Relaxed structures from a DFT study of MoO2Cl2 adsorbed on Ge(100)-(2×1), with one SH and one H on each dimer, and every SH on the same side of the row

They can include metastable forms and reference structures, such as a clean host or a free molecule. Learned potentials proposed many of the starting structures, and made any amorphous part.

A slab (Cl2Ge56H24MoO2S4), relaxed in r2SCAN+rVV10 with the first 32 atoms held:
89
Lattice="11.3135 0 0 0 11.3135 0 0 0 33" pbc="T T F"
H 3.677 0.849 5.008
H 9.332 0.846 5.002
H 4.809 1.98 5.006
H 10.468 1.982 5.001
H 0.847 3.673 5.001
H 6.505 3.678 5.008
H 1.982 4.81 5.002
H 7.637 4.81 5.006
H 3.675 6.502 5
H 9.333 6.506 5.008
H 4.812 7.638 5.001
H 10.465 7.64 5.005
H 0.85 9.334 5.009
H 6.503 9.33 5.001
H 1.98 10.467 5.006
H 7.641 10.466 5
Ge 2.828 0 5.938
Ge 8.485 0 5.938
Ge 0 2.828 5.938
Ge 5.657 2.828 5.938
Ge 2.828 5.657 5.938
Ge 8.485 5.657 5.938
Ge 0 8.485 5.938
Ge 5.657 8.485 5.938
Ge 1.414 1.414 7.353
Ge 7.071 1.414 7.353
Ge 4.243 4.243 7.353
Ge 9.899 4.243 7.353
Ge 1.414 7.071 7.353
Ge 7.071 7.071 7.353
Ge 4.243 9.899 7.353
Ge 9.899 9.899 7.353
Ge 11.293 0.022 8.758
Ge 2.811 2.848 8.761
Ge 8.506 2.808 8.757
Ge 0.026 5.631 8.76
Ge 5.629 5.68 8.757
Ge 2.846 8.469 8.759
Ge 8.466 8.505 8.757
Ge 5.674 11.294 8.762
Ge 4.24 1.415 10.101
Ge 7.061 4.24 10.079
Ge 9.906 7.072 10.083
Ge 1.415 9.908 10.094
Ge 9.907 1.418 10.248
Ge 4.23 7.066 10.249
Ge 7.069 9.895 10.246
Ge 1.427 4.241 10.257
Ge 8.484 5.649 11.429
Ge 2.828 0.003 11.477
Ge 5.656 2.832 11.465
Ge 0.017 8.475 11.451
Ge 8.488 0.001 11.69
Ge 0.01 2.832 11.712
Ge 2.823 5.663 11.731
Ge 5.641 8.482 11.696
Ge 1.472 1.331 13.046
Ge 7.01 1.483 12.993
Ge 4.328 4.187 13.034
Ge 9.828 4.326 12.98
Ge 7.136 6.991 12.97
Ge 1.333 7.147 13.035
Ge 9.981 9.829 12.971
Ge 4.157 9.956 13.017
Ge 3.41 2.263 14.24
Ge 8.011 3.32 14.247
Ge 10.742 6.206 14.233
Ge 8.984 7.982 14.215
Ge 5.175 0.482 14.257
Ge 6.259 5.09 14.254
Ge 2.307 8.993 14.301
Ge 0.521 10.757 14.286
O 2.644 5.572 15.642
H 5.518 0.158 15.718
H 8.362 2.977 15.702
H 11.007 5.838 15.688
H 2.678 8.646 15.749
S 8.397 8.717 16.247
S 11.267 0.112 16.341
H 4.892 6.177 16.352
S 3.122 2.637 16.497
S 6.001 5.421 16.46
H 4.372 3.144 16.619
H 7.781 7.567 16.599
H 10.803 10.213 16.708
Mo 2.018 5.06 17.14
Cl 0.185 3.649 17.301
Cl 0.901 6.905 17.903
O 3.272 4.967 18.257

A slab (Cl2Ge56H24MoO2S4), relaxed in r2SCAN+rVV10 with the first 32 atoms held:
89
Lattice="11.3135 0 0 0 11.3135 0 0 0 33" pbc="T T F"
H 3.677 0.849 5.008
H 9.332 0.846 5.002
H 4.809 1.98 5.006
H 10.468 1.982 5.001
H 0.847 3.673 5.001
H 6.505 3.678 5.008
H 1.982 4.81 5.002
H 7.637 4.81 5.006
H 3.675 6.502 5
H 9.333 6.506 5.008
H 4.812 7.638 5.001
H 10.465 7.64 5.005
H 0.85 9.334 5.009
H 6.503 9.33 5.001
H 1.98 10.467 5.006
H 7.641 10.466 5
Ge 2.828 0 5.938
Ge 8.485 0 5.938
Ge 0 2.828 5.938
Ge 5.657 2.828 5.938
Ge 2.828 5.657 5.938
Ge 8.485 5.657 5.938
Ge 0 8.485 5.938
Ge 5.657 8.485 5.938
Ge 1.414 1.414 7.353
Ge 7.071 1.414 7.353
Ge 4.243 4.243 7.353
Ge 9.899 4.243 7.353
Ge 1.414 7.071 7.353
Ge 7.071 7.071 7.353
Ge 4.243 9.899 7.353
Ge 9.899 9.899 7.353
Ge 11.292 0.02 8.758
Ge 2.808 2.848 8.758
Ge 8.507 2.808 8.757
Ge 0.02 5.637 8.762
Ge 5.634 5.685 8.757
Ge 2.845 8.468 8.759
Ge 8.465 8.503 8.761
Ge 5.68 11.289 8.76
Ge 4.241 1.409 10.085
Ge 7.074 4.252 10.078
Ge 9.9 7.073 10.098
Ge 1.41 9.901 10.093
Ge 9.896 1.407 10.247
Ge 1.417 4.243 10.249
Ge 4.245 7.083 10.249
Ge 7.068 9.887 10.255
Ge 5.666 2.829 11.43
Ge 8.483 5.657 11.462
Ge 0.003 8.484 11.47
Ge 2.84 11.298 11.457
Ge -0.001 2.821 11.695
Ge 2.832 5.671 11.698
Ge 5.646 8.492 11.73
Ge 8.477 11.306 11.706
Ge 1.49 1.334 12.982
Ge 6.986 1.484 12.983
Ge 4.322 4.174 12.97
Ge 9.828 4.302 12.995
Ge 7.123 6.984 13.028
Ge 1.359 7.159 13.017
Ge 9.982 9.842 13.026
Ge 4.166 9.983 13.042
Ge 5.106 0.576 14.239
Ge 3.332 2.338 14.234
Ge 9.052 7.907 14.218
Ge 7.991 3.302 14.251
Ge 6.223 5.058 14.253
Ge 10.83 6.139 14.253
Ge 2.315 9.008 14.306
Ge 0.549 10.796 14.281
H 5.483 0.305 15.692
H 8.335 2.951 15.704
H 11.148 5.806 15.718
O 5.761 8.725 15.66
H 2.662 8.633 15.753
S 0.025 0.263 16.307
S 2.644 2.961 16.265
H 5.204 6.517 16.308
H 3.704 3.776 16.468
S 5.89 5.368 16.453
S 8.711 8.273 16.471
H 8.29 7.006 16.683
H 10.731 10.449 16.723
Mo 6.262 9.349 17.163
Cl 7.674 11.178 17.354
Cl 4.412 10.43 17.936
O 6.391 8.083 18.262

A slab (Cl2Ge56H24MoO2S4), relaxed in r2SCAN+rVV10 with the first 32 atoms held:
89
Lattice="11.3135 0 0 0 11.3135 0 0 0 33" pbc="T T F"
H 3.677 0.849 5.008
H 9.332 0.846 5.002
H 4.809 1.98 5.006
H 10.468 1.982 5.001
H 0.847 3.673 5.001
H 6.505 3.678 5.008
H 1.982 4.81 5.002
H 7.637 4.81 5.006
H 3.675 6.502 5
H 9.333 6.506 5.008
H 4.812 7.638 5.001
H 10.465 7.64 5.005
H 0.85 9.334 5.009
H 6.503 9.33 5.001
H 1.98 10.467 5.006
H 7.641 10.466 5
Ge 2.828 0 5.938
Ge 8.485 0 5.938
Ge 0 2.828 5.938
Ge 5.657 2.828 5.938
Ge 2.828 5.657 5.938
Ge 8.485 5.657 5.938
Ge 0 8.485 5.938
Ge 5.657 8.485 5.938
Ge 1.414 1.414 7.353
Ge 7.071 1.414 7.353
Ge 4.243 4.243 7.353
Ge 9.899 4.243 7.353
Ge 1.414 7.071 7.353
Ge 7.071 7.071 7.353
Ge 4.243 9.899 7.353
Ge 9.899 9.899 7.353
Ge 11.293 0.023 8.764
Ge 2.807 2.848 8.76
Ge 8.51 2.806 8.755
Ge 0.023 5.631 8.757
Ge 5.635 5.68 8.763
Ge 2.848 8.467 8.757
Ge 8.461 8.508 8.759
Ge 5.676 11.293 8.758
Ge 4.242 1.413 10.089
Ge 7.076 4.239 10.082
Ge 9.899 7.068 10.078
Ge 1.421 9.903 10.093
Ge 9.899 1.419 10.258
Ge 1.411 4.236 10.254
Ge 4.237 7.078 10.252
Ge 7.068 9.903 10.253
Ge 5.67 2.82 11.445
Ge 8.499 5.645 11.446
Ge 0.006 8.474 11.44
Ge 2.842 11.308 11.468
Ge 8.473 0.013 11.711
Ge 11.311 2.829 11.727
Ge 2.819 5.661 11.702
Ge 5.644 8.5 11.712
Ge 1.502 1.335 13.014
Ge 6.976 1.485 13.026
Ge 4.316 4.163 12.971
Ge 9.826 4.329 13.028
Ge 7.147 6.997 12.969
Ge 1.327 7.144 13.005
Ge 9.973 9.82 12.972
Ge 4.173 9.992 13.044
Ge 6.204 5.113 14.224
Ge 9.006 7.961 14.236
Ge 0.529 10.761 14.249
Ge 5.128 0.539 14.329
Ge 3.353 2.331 14.274
Ge 7.968 3.341 14.271
Ge 10.79 6.19 14.296
Ge 2.318 8.978 14.273
H 8.303 3.008 15.733
H 11.151 5.841 15.746
H 2.705 8.516 15.681
H 5.548 0.181 15.757
H 4.959 6.623 16.139
S 2.597 3.111 16.229
S 8.354 8.768 16.228
S 11.122 0.223 16.257
H 3.657 3.927 16.424
S 5.782 5.588 16.396
H 10.305 10.492 16.511
H 7.84 7.603 16.674
O 2.902 11.071 16.679
Cl 0.94 8.778 18.026
Mo 2.144 10.704 18.141
Cl 1.276 1.182 19.211
O 3.392 10.253 19.164
